DFT results

crystal	case	functional	remark	BE(Ru 3d5/2) relative to the Fermi edge with single-line experimental calibration [eV]	Ru 3d5/2 binding energy shift relative to the substrate peak [eV]
Ru(0001) with a quarter monolayer of atomic oxygen adsorbed at hcp hollows in a (2×2) arrangement	surface Ru atom (bonded to H and 9 Ru, and to C of the adsorbate; 1.2 Å below the adsorbate-free surface's top heavy atom) beside reacted AlMe3 (split into C2H6Al (on O and Ru) and CH3 (on Ru)), adsorption density 0.99 nm⁻²	RPBE ΔSCF on r²SCAN+rVV10 geometries	its lab check passed, but had no case like this; other products may be lower	279.67	-0.33